- ordered Ba₀.₅Ca₀.₅Ag₂ in No. 191: r²SCAN imaginary part of the dielectric constant due to interband transitions at 0.5 eV 43, imaginary part of the dielectric constant due to interband transitions at 0.75 eV 34, imaginary part of the dielectric constant due to interband transitions at 1 eV 15, imaginary part of the dielectric constant due to interband transitions at 1.25 eV 20, imaginary part of the dielectric constant due to interband transitions at 1.5 eV 23, imaginary part of the dielectric constant due to interband transitions at 2 eV 11
- Hf₄FeAl in No. 124: r²SCAN imaginary part of the dielectric constant due to interband transitions at 3 eV 13, imaginary part of the dielectric constant due to interband transitions at 5 eV 8.4
- Sc₂Hf₂Zr₅ in No. 12: r²SCAN imaginary part of the dielectric constant due to interband transitions at 0.5 eV 85, imaginary part of the dielectric constant due to interband transitions at 0.75 eV 48, imaginary part of the dielectric constant due to interband transitions at 1 eV 40, imaginary part of the dielectric constant due to interband transitions at 1.25 eV 32, imaginary part of the dielectric constant due to interband transitions at 1.5 eV 24, imaginary part of the dielectric constant due to interband transitions at 2 eV 16
- Sc₂MoRu₅B₂ in No. 127: r²SCAN imaginary part of the dielectric constant due to interband transitions at 3 eV 26, imaginary part of the dielectric constant due to interband transitions at 5 eV 12
- Ca₆RhAg₅ in No. 65: r²SCAN imaginary part of the dielectric constant due to interband transitions at 3 eV 3.9, imaginary part of the dielectric constant due to interband transitions at 5 eV 4.3
- Zr4CuSi4 in C2/m: r²SCAN imaginary part of the dielectric constant due to interband transitions at 0.5 eV 26, imaginary part of the dielectric constant due to interband transitions at 0.75 eV 33, imaginary part of the dielectric constant due to interband transitions at 1 eV 34, imaginary part of the dielectric constant due to interband transitions at 1.25 eV 29, imaginary part of the dielectric constant due to interband transitions at 1.5 eV 25, imaginary part of the dielectric constant due to interband transitions at 2 eV 19
- Ni2CuSb in I4/mmm: r²SCAN imaginary part of the dielectric constant due to interband transitions at 0.5 eV 5.9, imaginary part of the dielectric constant due to interband transitions at 0.75 eV 2.3, imaginary part of the dielectric constant due to interband transitions at 1 eV 2.3, imaginary part of the dielectric constant due to interband transitions at 1.25 eV 5.9, imaginary part of the dielectric constant due to interband transitions at 1.5 eV 7.5, imaginary part of the dielectric constant due to interband transitions at 2 eV 5.7
- TaCr₂B₆ in No. 191: r²SCAN imaginary part of the dielectric constant due to interband transitions at 0.5 eV 33, imaginary part of the dielectric constant due to interband transitions at 0.75 eV 46, imaginary part of the dielectric constant due to interband transitions at 1 eV 39, imaginary part of the dielectric constant due to interband transitions at 1.25 eV 39, imaginary part of the dielectric constant due to interband transitions at 1.5 eV 43, imaginary part of the dielectric constant due to interband transitions at 2 eV 16
- Hf₂PtN in No. 63: r²SCAN imaginary part of the dielectric constant due to interband transitions at 3 eV 11, imaginary part of the dielectric constant due to interband transitions at 5 eV 8.8
- LaNi₃Ir₂ in No. 65: r²SCAN imaginary part of the dielectric constant due to interband transitions at 3 eV 14, imaginary part of the dielectric constant due to interband transitions at 5 eV 7.2
- Mg₆AgSn in No. 187: r²SCAN imaginary part of the dielectric constant due to interband transitions at 0.5 eV 150, imaginary part of the dielectric constant due to interband transitions at 0.75 eV 95, imaginary part of the dielectric constant due to interband transitions at 1 eV 56, imaginary part of the dielectric constant due to interband transitions at 1.25 eV 46, imaginary part of the dielectric constant due to interband transitions at 1.5 eV 39, imaginary part of the dielectric constant due to interband transitions at 2 eV 26
- Ti₄Sn₂CN in No. 164: r²SCAN imaginary part of the dielectric constant due to interband transitions at 0.5 eV 56, imaginary part of the dielectric constant due to interband transitions at 0.75 eV 40, imaginary part of the dielectric constant due to interband transitions at 1 eV 23, imaginary part of the dielectric constant due to interband transitions at 1.25 eV 19, imaginary part of the dielectric constant due to interband transitions at 1.5 eV 19, imaginary part of the dielectric constant due to interband transitions at 2 eV 19
- Pd₃PtIn₂ in No. 65: r²SCAN imaginary part of the dielectric constant due to interband transitions at 3 eV 11, imaginary part of the dielectric constant due to interband transitions at 5 eV 7.3
- AuAl₇ in No. 225: r²SCAN imaginary part of the dielectric constant due to interband transitions at 0.5 eV 237, imaginary part of the dielectric constant due to interband transitions at 0.75 eV 211, imaginary part of the dielectric constant due to interband transitions at 1 eV 85, imaginary part of the dielectric constant due to interband transitions at 1.25 eV 49, imaginary part of the dielectric constant due to interband transitions at 1.5 eV 49, imaginary part of the dielectric constant due to interband transitions at 2 eV 31
- Ba₂Pt₃ZnGa₄ in No. 115: r²SCAN imaginary part of the dielectric constant due to interband transitions at 3 eV 7.8, imaginary part of the dielectric constant due to interband transitions at 5 eV 6.1
- La₂Pt₄GeAs₃ in No. 115: r²SCAN imaginary part of the dielectric constant due to interband transitions at 0.5 eV 41, imaginary part of the dielectric constant due to interband transitions at 0.75 eV 33, imaginary part of the dielectric constant due to interband transitions at 1 eV 24, imaginary part of the dielectric constant due to interband transitions at 1.25 eV 19, imaginary part of the dielectric constant due to interband transitions at 1.5 eV 14, imaginary part of the dielectric constant due to interband transitions at 2 eV 16
- MgNi₃Sn₃ in No. 148: r²SCAN imaginary part of the dielectric constant due to interband transitions at 3 eV 11, imaginary part of the dielectric constant due to interband transitions at 5 eV 11
- RhPt₃Ga in No. 63: r²SCAN imaginary part of the dielectric constant due to interband transitions at 3 eV 16, imaginary part of the dielectric constant due to interband transitions at 5 eV 6.2
- CuAgZn₅ in No. 123: r²SCAN imaginary part of the dielectric constant due to interband transitions at 3 eV 11, imaginary part of the dielectric constant due to interband transitions at 5 eV 3.2
- VW₂ in No. 69: r²SCAN imaginary part of the dielectric constant due to interband transitions at 0.5 eV 44, imaginary part of the dielectric constant due to interband transitions at 0.75 eV 31, imaginary part of the dielectric constant due to interband transitions at 1 eV 30, imaginary part of the dielectric constant due to interband transitions at 1.25 eV 33, imaginary part of the dielectric constant due to interband transitions at 1.5 eV 32, imaginary part of the dielectric constant due to interband transitions at 2 eV 24
- Sr₃Pd₂Sn₃ in No. 63: r²SCAN imaginary part of the dielectric constant due to interband transitions at 3 eV 6.7, imaginary part of the dielectric constant due to interband transitions at 5 eV 5.3
- LaMg2Ga6 in Immm: r²SCAN imaginary part of the dielectric constant due to interband transitions at 0.5 eV 33, imaginary part of the dielectric constant due to interband transitions at 0.75 eV 26, imaginary part of the dielectric constant due to interband transitions at 1 eV 32, imaginary part of the dielectric constant due to interband transitions at 1.25 eV 37, imaginary part of the dielectric constant due to interband transitions at 1.5 eV 35, imaginary part of the dielectric constant due to interband transitions at 2 eV 36
- La₃YAg₄ in No. 123: r²SCAN imaginary part of the dielectric constant due to interband transitions at 3 eV 7.2, imaginary part of the dielectric constant due to interband transitions at 5 eV 5.2
- ScPd₂Si in No. 63: r²SCAN imaginary part of the dielectric constant due to interband transitions at 0.5 eV 25, imaginary part of the dielectric constant due to interband transitions at 0.75 eV 31, imaginary part of the dielectric constant due to interband transitions at 1 eV 28, imaginary part of the dielectric constant due to interband transitions at 1.25 eV 22, imaginary part of the dielectric constant due to interband transitions at 1.5 eV 23, imaginary part of the dielectric constant due to interband transitions at 2 eV 18
- ordered PtTe₀.₅Se₀.₅ in No. 160: r2SCAN+rVV10 imaginary part of the dielectric constant due to interband transitions at 0.5 eV 38, imaginary part of the dielectric constant due to interband transitions at 0.75 eV 20, imaginary part of the dielectric constant due to interband transitions at 1 eV 21, imaginary part of the dielectric constant due to interband transitions at 1.25 eV 26, imaginary part of the dielectric constant due to interband transitions at 1.5 eV 19, imaginary part of the dielectric constant due to interband transitions at 2 eV 24
- HfPd₂Zn₃ in No. 99: r²SCAN imaginary part of the dielectric constant due to interband transitions at 0.5 eV 119, imaginary part of the dielectric constant due to interband transitions at 0.75 eV 58, imaginary part of the dielectric constant due to interband transitions at 1 eV 41, imaginary part of the dielectric constant due to interband transitions at 1.25 eV 29, imaginary part of the dielectric constant due to interband transitions at 1.5 eV 18, imaginary part of the dielectric constant due to interband transitions at 2 eV 12
- LaRhGe₂Si in No. 107: r²SCAN imaginary part of the dielectric constant due to interband transitions at 0.5 eV 31, imaginary part of the dielectric constant due to interband transitions at 0.75 eV 28, imaginary part of the dielectric constant due to interband transitions at 1 eV 20, imaginary part of the dielectric constant due to interband transitions at 1.25 eV 25, imaginary part of the dielectric constant due to interband transitions at 1.5 eV 36, imaginary part of the dielectric constant due to interband transitions at 2 eV 22
- V₆WMo₂ in No. 69: r²SCAN imaginary part of the dielectric constant due to interband transitions at 3 eV 21, imaginary part of the dielectric constant due to interband transitions at 5 eV 13
- Sr2PdPt3Ge4 in P-4m2: r²SCAN imaginary part of the dielectric constant due to interband transitions at 3 eV 5.9, imaginary part of the dielectric constant due to interband transitions at 5 eV 6.1
- SrNiBN in P4/nmm: r²SCAN imaginary part of the dielectric constant due to interband transitions at 0.5 eV 26, imaginary part of the dielectric constant due to interband transitions at 0.75 eV 12, imaginary part of the dielectric constant due to interband transitions at 1 eV 9.1, imaginary part of the dielectric constant due to interband transitions at 1.25 eV 9.8, imaginary part of the dielectric constant due to interband transitions at 1.5 eV 9.9, imaginary part of the dielectric constant due to interband transitions at 2 eV 11
- Ba4CaMg3 in Pmmm: r²SCAN imaginary part of the dielectric constant due to interband transitions at 3 eV 6.8, imaginary part of the dielectric constant due to interband transitions at 5 eV 1.8
- Ti₃NbPt₁₂ in No. 123: r²SCAN imaginary part of the dielectric constant due to interband transitions at 3 eV 35, imaginary part of the dielectric constant due to interband transitions at 5 eV 7.8